PBE gives a S_N center in orthorhombic C₃Hf₄N [Cmmm] (1-in-4 replacement) a density of states within about 0.4 eV of the Fermi level of 0.192 states/eV per atom.

PBE predicts that monoclinic AlGaInN₃ [Cm] has a mean electron mass of 0.16 m_e.